Simulation summary

Task: estimate the LDA result for InGaSTe in P-3m1 (-1% biaxial strain in the (0001) plane).
Answer: average volume per atom 26.6 A^3/atom

Q: What does HISS give for ordered Sn₀.₃₇₅Ge₀.₂₅Si₀.₃₇₅ in No. 156 (at 1 GPa)?
A: The calculated energy band gap is 0.00 eV.

Task: estimate the HSE06 result for RbScF₂Cl₂ in No. 123.
Answer: calculated energy band gap 6.12 eV

Q: What does r2SCAN+rVV10+SOC give for Nb₂V₂C₃ in No. 160?
A: The average volume per atom is 11.1 A^3/atom.